Mg4Zn3CdSe8 (C2), +4.5% uniaxial strain along [001]
functional: r2SCAN meta-GGA
calculated E_g: 2.28 eV